Simulation summary

When C2H2 adsorbed on silicon-terminated ZrSi2(021) (lattice axes c < a < b) is calculated with optB88-vdW//rev-vdW-DF2 (remark: the same calculation in rev-vdW-DF2 missed its lab check), the E_ad (negative = bound) is -2.46 eV and the E_form using CH4 gas and H2 gas as references is 1.97 eV.
We ran HSE06 on substitutional Al on the Y site paired with substitutional Hf on the Y site in bixbyite Y2O3 (most stable geometry for each charge state) (remark: not checked against measurements) and found that its relaxation volume at charge +1, Fermi level at the top of the valence band is -16.0 Å^3, its relaxation volume at charge +1, Fermi level at the bottom of the conduction band is -11.4 Å^3, its minimum dE_f/dε over defect orientations for biaxial tensile strain in the (001) plane, q = +1, E_F at the VBM is 130 meV/%, its largest (most positive) strain derivative of the formation energy among defect orientations, (001) biaxial tension, charge state +1, Fermi level at the valence band maximum is 171 meV/%, its dE_f/dε for uniaxial stress ∥ [110] (ε > 0 in tension, q = +1, E_F = E_VBM, min. over orientations) is -19 meV/% and its maximum strain derivative of the defect formation energy over orientations, uniaxial tension along [110], charge state +1, Fermi level at the VBM is 124 meV/%.
We ran B2GP-PLYP-D3(BJ)//ωB97X-D3(BJ) on the gas-phase dissociative electron attachment e⁻ + MnCp(CO)(CNMe) → MnCp(CO) + CNMe⁻ (as loosely held pieces) (CNMe: methyl isocyanide) (remark: not checked against measurements; a ground state's spin is unsure; spin-contaminated) and found that its reaction threshold energy from thermochemistry at 0 K is 1.47 eV.
We ran DD-r²SCAN + one-dimensional multiphonon theory with HSE06 coupling on Ga at a substitutional site paired with a Mn interstitial defect in Si (μ_tot(q = +1) = 5 μB, μ_tot(q = 0) = 4 μB) (remark: from an extrapolated curve; other routes probably dominate; such values missed their lab check badly, and real capture can be far faster) and found that its direct MPE electron capture cross section at room temperature (initial charge +1) is 1e-16 cm².
We ran LAK on r²SCAN geometries on a Zn atom (bonded to 4 O; 3.34 Å from the defect) at interstitial H (charge +1; as a hydroxyl; nearest metals Ga at 2.4 Å, Zn at 2.5 Å, Ga at 2.5 Å, Ga at 2.6 Å and Zn at 3.3 Å) in amorphous ternary oxide containing gallium and zinc in a mole ratio of 2 to 1 (remark: such values missed their lab check; a learned potential made the glass; the sign means little, as η is near 1) and found that its C_Q (e²qQ/h) of ⁶⁷Zn is -19.3 MHz.
We ran PBEsol ΔSCF on r²SCAN+rVV10 geometries on a C atom (in C6H18N3Ti; bonded to 3 H and N; one of 6 alike) of the adsorbed product of the step Ti(NMe2)4 → Ti(NMe2)3* + NMe2* on bare Co(0001) (coverage 1.19 per nm²) (remark: not checked against measurements; the product may have lower forms; the hole is probably overscreened in this small cell; a charge-transfer final state, so the main line may lie higher) and found that its core-level C 1s binding-energy shift (relative to C bonded to 3 H and N in gaseous Ti(NMe2)4, a mean over 8 such atoms, after adding the adsorbate-free surface's work function) is 0.27 eV.
When N on O's site with added F near the interface of amorphous SiO2 on amorphous InGaZnO4 (6.5 Å into the amorphous InGaZnO4 from interface 1) is calculated with TASK (remark: one site in one model; a metastable level in HSE06; the glass itself may hold the carrier; its depth differs with its charge; the same calculation in HSE06 missed its lab check), the Fermi level above the amorphous InGaZnO4 VBM at which charge states -1 and -2 have equal formation energy is 0.73 eV.
We ran LAK on r²SCAN geometries on an O atom (bonded to 3 Ga; 1.97 Å from the defect) at an O vacancy holding two H (charge +2; as one H on metal and a hydroxyl; the missing O was bonded to 2 In and 2 Ga; nearest metals Ga at 1.9 Å, Ga at 2.4 Å, In at 2.5 Å, In at 3.0 Å and In at 3.4 Å) in amorphous In-Ga-Zn oxide (In:Ga:Zn = 2:3:1) (remark: such values missed their lab check; a learned potential made the glass) and found that its ¹⁷O quadrupolar coupling constant C_Q is 4.46 MHz.
We ran HSE06-D3(BJ)//r²SCAN+rVV10 on the reaction Ca(C2H5)* + F* + C2H6(g) → Ca(C2H5)2* + HF(g) at a top Ca atom (originally bonded to 7 F) on (111) surface of CaF2 (1.52 nm² surface cell) (remark: not checked against measurements) and found that its reaction energy of the ligand's uptake is 3.19 eV.
When the reaction Ru(dmbd)(CO)3* → Ru(CO)3* + dmbd* on Al-terminated RuAl(100) precovered with 6.2 CH3 per nm² (1.61 nm² cell, dmbd: 2,3-dimethylbutadiene) is calculated with RPBE//rev-vdW-DF2 (remark: a lower path may have been missed; DFT didn't follow the whole path), the transition-state level on the energy profile, with the gas-phase reactant as zero is 2.96 eV.
When the surface step CH3C(C)NCCHN(ads) → CH3C(C)NC(ads) + HCN(ads) on Al/Co-terminated CoAl(110) with a preadsorbed AlCl coverage of 3.3 nm⁻² (surface cell area 0.91 nm²) is calculated with RPBE//rev-vdW-DF2 (remark: the barrier may be too high, as the path starts above the reactants' lowest state), the transition-state energy relative to the adsorbed reactant is 1.21 eV, the activation barrier for the back reaction starting from separately adsorbed products is 2.06 eV and the change in transition-state energy from the clean surface, with both energies relative to the gas is 0.26 eV.
When the reaction S-S + H2O → S-OH + H-S of one molecule with one S-S bond in GeS2 glass (at one 2.05 Å bond picked for a low product, with the attacked S bonded to 2 S, and the leaving S to 1 S and 1 Ge at an angle of 98° to the bond, with the molecule beside it, before it reacts) is calculated with r²SCAN+rVV10 (remark: a learned potential made the glass), the Bader charge on the attacked S atom is 0.02 e, the leaving S Bader charge is -0.34 e, the Bader charge of the oxygen from the molecule is -1.26 e and the atoms-in-molecules (AIM) net charge of the transferred hydrogen is 0.62 e.
We ran r²SCAN+rVV10 on an N atom (bonded to 3 H, and to Ga of the surface) of intact adsorbed NH3 on clean (110) surface of GaAs (adsorption density 0.74 nm⁻²) and found that its bond length d(N-H) is 1.02 Å, its nitrogen–gallium bond distance to the surface is 2.10 Å and its vertical position with respect to the top non-H surface atom prior to adsorption is 1.2 Å.
We ran HSE06 on substitutional Be on the Ga site paired with substitutional Si on the Ga site in GaN (most stable geometry for each charge state) (remark: not checked against measurements) and found that its change in defect formation energy at -1.5% volumetric strain under hydrostatic deformation, charge state 0 is -238 meV, its change in defect formation energy at +1.5% volumetric strain under hydrostatic deformation, charge state 0 is 226 meV, its ΔE_form (-2% biaxial strain, (001) plane, q = 0) is -538 meV, its ΔE_form (+2% biaxial strain, (001) plane, q = 0) is 476 meV, its strain-induced shift in formation energy for the lowest-energy defect orientation, uniaxial stress along [100], -1% strain, q = 0 is -89 meV and its strain-induced shift in formation energy for the lowest-energy defect orientation, uniaxial stress along [100], +1% strain, q = 0 is 82 meV.
We ran rev-vdW-DF2 on the band of the symmetric N-H stretch of NH2 bonded to two Ir (2 modes per cell) at the reacting site after the step N2H4 → NH2* + NH2* (N2H4 dissociates at its N-N bond) on clean Ir(111) (cell area 1.0 nm²) (remark: such values missed their lab check in r2SCAN+rVV10; the product may have lower forms) and found that its intensity-weighted ⟨ν̃_harm⟩ is 3297 cm^-1.
When hydrogen interstitial defect in a-In-Sn-O, In/Sn = 5/1 (155-atom supercell, sample 5) is calculated with HSE06 (relaxed in HSE06) (remark: a learned potential made the glass; the activation energy is too high, to judge by measurements on In-Ga-Zn oxides), the activation energy for long-range migration out of the deepest trap site, charge +1 is 1.40 eV.
When a C atom (bonded to 3 H and C; one of 3 alike) of intact adsorbed tBuCOOH on clean Mo(110) (adsorption density 0.89 nm⁻²) is calculated with PBEsol ΔSCF on r²SCAN+rVV10 geometries (remark: not checked against measurements), the core-level C 1s binding-energy shift (relative to C bonded to 3 H and C in gaseous tBuCOOH, a mean over 3 such atoms, after adding the adsorbate-free surface's work function) is -1.40 eV.
We ran PBEsol on HSE06 geometries on substitutional N on the O site paired with substitutional Nb on the Hf site in monoclinic HfO2 (charge +1, spin 1/2, on the O site with 3 Hf at a mean 2.08 Å, about C1 symmetry, nucleus: O with 3 Hf at 2.04 to 2.13 Å, 2.79 Å from the atom with the most spin) (remark: this charge is never the stable one) and found that its isotropic hyperfine parameter a for ¹⁷O is -5.03 MHz, its anisotropic part b of the ¹⁷O hyperfine interaction (A∥ = a_iso + 2b) is -5.82 MHz and its Voronoi spin population of the atom is 0.037 electrons.
When an O atom (bonded to 4 In; 3.64 Å from the defect) at interstitial H (charge -1; as H on metal; nearest metals In at 1.9 Å, In at 2.0 Å, In at 2.3 Å, Ga at 3.2 Å and In at 3.3 Å) in amorphous ternary oxide containing indium and gallium in a mole ratio of 2 to 1 is calculated with r2SCAN (remark: not checked against measurements; a learned potential made the glass; usually not the lowest form at this charge; without the cell's charged background, about 0.2 eV higher per unit of positive charge; with the core hole its sign may differ), the initial-state chemical shift of the O 1s binding energy from its mean in the defect-free film is 0.09 eV and the O 1s binding energy shift in the initial-state approximation, relative to the same atom without the defect is -0.04 eV.
We ran rev-vdW-DF2 on the band of the Mo-O stretch of O bonded to Mo (one mode per cell) at the reacting site after the step MoO2Cl2 → MoOCl2* + O* on clean Cu(111) (cell area 0.9 nm²) (remark: the product may have lower forms) and found that its mean internuclear distance r of the bonds taking part in the stretch is 1.672 Å.
We ran rev-vdW-DF2 on an adlayer of CH3O on Co/Si-terminated CoSi2(110) (1.21 nm² cell) and found that its work function at a coverage of 0.8 per nm² is 4.55 eV, its mean atoms-in-molecules (Bader) net charge per adsorbate at 0.8 per square nanometre is -0.88 e, its work function at a coverage of 3.3 per nm² is 3.35 eV, its mean atoms-in-molecules (Bader) net charge per adsorbate at 3.3 per square nanometre is -0.89 e, its work function at a coverage of 4.9 per nm² is 2.94 eV and its mean atoms-in-molecules (Bader) net charge per adsorbate at 4.9 per square nanometre is -0.87 e.
We ran optB88-vdW//rev-vdW-DF2 on the reaction Ti(CH3CH(CH3)O)4(g) + 4 SiH3Cl(g) → TiSi2(s) + 4 CH3C(CH3)O(g) + 2 SiCl2(g) + 8 H2(g) (remark: this method missed its lab check, putting depositions too far uphill) and found that its ΔE_rxn (electronic) is 8.40 eV, its reaction free energy at 200 °C with each gas at 1 bar is 1.50 eV, its reaction free energy at 300 °C with each gas at 1 bar is 0.28 eV and its reaction free energy at 400 °C with each gas at 1 bar is -0.96 eV.
When substitutional C on the O site paired with substitutional La on the Zr site in m-ZrO2 (charge +3, on the O site with 3 Zr at 2.05 to 2.16 Å, atom: O with 1 C at 1.32 Å, 2 Zr at 2.30 to 2.32 Å and 1 La at 2.46 Å, 1.3 Å from the defect) is calculated with PBEsol ΔSCF on r²SCAN geometries (remark: such values missed their lab check), the O 1s core-level shift relative to the same site in the perfect crystal is 3.27 eV and the O 1s binding energy minus its site-averaged value in the defect-free lattice is 3.04 eV.
We ran DD-PBE0 on HSE06 geometries on substitutional Mg on the B site paired with a H interstitial defect in h-BN (at the measured lattice, charge +1, spin 1/2, about C1 symmetry, nucleus: N with 3 B at 1.44 to 1.46 Å, 2.42 Å from the atom with the most spin) and found that its ¹⁴N isotropic hyperfine coupling constant is 7.37 MHz, its nitrogen-14 anisotropic hyperfine parameter (A∥ − a)/2 is 2.76 MHz, its ¹⁴N NQCC is 0.24 MHz and its Voronoi spin population of the atom is 0.045 electrons.
We ran binary-encounter-Bethe (BEB) theory on Hartree-Fock orbitals with an ωB97M-V threshold on gaseous VH(NHMe)3 (name: hydridotris(methylamido)vanadium) (remark: not checked against measurements; its ionization threshold is unsure) and found that its total electron-impact ionization cross section at 50 eV is 18.1 Å², its total electron-impact ionization cross section at 70 eV is 19.4 Å², its total electron-impact ionization cross section at 100 eV is 19.1 Å², its total electron-impact ionization cross section at 200 eV is 15.5 Å², its total electron-impact ionization cross section at 500 eV is 9.27 Å² and its total electron-impact ionization cross section at 1000 eV is 5.66 Å².
When a Si atom (bonded to 3 H and N, and to Ru of the surface) of intact adsorbed SiH3(NEt2) on Ru(0001), with a quarter layer of O in hcp hollows (2×2) (coverage 0.99 per nm²) is calculated with r²SCAN on r²SCAN+rVV10 geometries (remark: at best metastable, as a reacted form is lower), the ground-state Bader charge of Si is 2.67 e, the final-state partial charge on Si from Bader analysis, including the charge of the core hole is 1.78 e and the change in adsorbate Bader electron population from the ground state to the core-hole state (overestimates electron transfer) is 0.58.
When interstitial H in amorphous In-Sn-Zn oxide (In:Sn:Zn = 4:1:1) (charge +1, as a hydroxyl whose O is bonded to In at 2.13 Å, In at 2.17 Å, with the next O 1.72 Å from H) is calculated with r2SCAN (remark: a learned potential made the glass; this method's wavenumbers just missed their lab check), the harmonic wavenumber of the O–H stretching mode is 3310 cm^-1, the O–H bond distance is 0.984 Å and the QTAIM charge of H is 0.60 e.
When an O vacancy near the interface of Hf0.5Zr0.5O2 on SiO2 on Si(001) (0.1 Å into the amorphous SiO2 from interface 2, the first interface of SiO2 with Hf0.5Zr0.5O2, at a site bonded to 1 Hf + 1 Si + 1 Zr) is calculated with r2SCAN (remark: one site in one model; not converged with the cell's size; the same calculation in HSE06 missed its lab check), the effective U for charge state +1 is 0.08 eV.
When Ge_2O≡Ge dangling bond near the Ge(001)/GeO2 interface (0.9 Å into the Ge from interface 1, total charge 0, reaction: Ge• + HF → Ge-F + H) is calculated with HISS + transition-state theory with a kT/h prefactor (remark: one path at one site in one model; a route with other bond changes is lower; the path isn't fully converged; more than one step, with one saddle converged; not checked against measurements), the base-10 logarithm of the zero-point-corrected forward rate in s⁻¹ at 125 °C is -7.8 and the base-10 logarithm of the zero-point-corrected forward rate in s⁻¹ at 400 °C is 0.9.
When an O atom (bonded to 2 In and 2 Zn; 3.51 Å from the defect) at an O vacancy holding one H (charge -1; as H on metal; the missing O was bonded to 3 In and 1 Zn; nearest metals In at 1.9 Å, In at 2.1 Å, In at 2.6 Å, Zn at 2.7 Å and In at 2.9 Å) in amorphous ternary oxide containing indium and zinc in a mole ratio of 2 to 1 is calculated with r2SCAN (remark: not checked against measurements; a learned potential made the glass; it may ionize in a larger cell; metals trap two of the electrons, and in HSE06 such forms are almost never as stable as charge +1; without the cell's charged background, about 0.2 eV higher per unit of positive charge; with the core hole its sign may differ), the initial-state chemical shift of the O 1s binding energy from its mean in the defect-free film is 0.19 eV and the O 1s binding energy shift in the initial-state approximation, relative to the same atom without the defect is -0.08 eV.
We ran DD-PBE0 on HSE06 geometries on substitutional Re on the Al site in α-Al2O3 (charge +2, spin 1, about C1 symmetry, nucleus: Re with 6 O at 1.88 to 2.00 Å, part of the defect and with the most spin) (remark: transition-metal guests' couplings missed their lab check; the orbital term is left out, and may be large) and found that its anisotropic ¹⁸⁷Re hyperfine constant b (A∥ = a + 2b) is 114 MHz.
We ran PBEsol on rescaled r²SCAN geometries on S bound to the Ta vacancy in TaSi2 (P6222, #180) (S with 5 Si and 1 Ta neighbors, including Ta vacancy formation, chemical potentials from gaseous S2 for S and the pure element for Ta) (remark: not checked against measurements) and found that its energy of solution ΔE_sol (ZPE not included) is 3.44 eV and its energy of dissolution (r2SCAN ZPVE included) is 3.47 eV.